Simulation summary

SiO2-on-GaN heterostructure with (1-100) substrate orientation, Si atom (bonded to 3 O at 1.61 to 1.66 Å and 1 Ga at 2.52 Å; 2.1 Å from the defect's centre; 1.1 Å into the amorphous SiO2 from the interface) at an N vacancy (charge -1; 0.6 Å into the GaN from the interface) in a stack by PBEsol ΔSCF on HSE06 geometries (remark: atoms' shifts narrowly missed their lab check; one small model of the interface; the frozen core made Si's shifts 12% too large in test molecules) -> Si 2p core-electron binding energy shift (ΔCEBE), zeroed at the interior average of the amorphous SiO2 film without the defect -2.28 eV, silicon 2p chemical shift excluding final-state screening, referred to the average photoemission line inside the amorphous SiO2 film without the defect -1.08 eV, core-hole screening part of the silicon 2p XPS peak shift from the mean position inside the defect-free amorphous SiO2 layer -1.20 eV